V3NbTa2Ge4 in Amm2 by PET-OMAD-S (machine-learned potential) → formation energy -0.4 eV per atom